DFT results

Formula	System	Method	Remark	Dissociation energy at 0 K [eV]
gas-phase dissociation ZrCl4(NHMe2)⁻ → ZrCl3(NHMe2)⁻ + Cl	-	ωB97M-V//ωB97X-D3(BJ)	not checked against measurements; a ground state's spin is unsure; spin-contaminated	5.24
the gas-phase dissociation HONO⁺ → NO⁺ + OH	parent molecule: nitrous acid	ωB97M-V//ωB97X-D3(BJ)	not checked against measurements	0.59
fragmentation pathway [SiH2I]⁺ → SiH2 + [I]⁺ (gas phase)	-	ωB97M-V//ωB97X-D3(BJ)	not checked against measurements	4.85
fragmentation pathway [SbOBr]⁺ → SbBr + [O]⁺ (gas phase)	-	ωB97M-V//ωB97X-D3(BJ)	not checked against measurements	8.35